First-principles data

DFT (r2SCAN) run on CdCu2GeSeTe3 (space group No. 8), ε_biax = -0.75% in the (001) plane finished: lowest optical phonon at the zone centre (negative if imaginary) = 44.63 cm⁻¹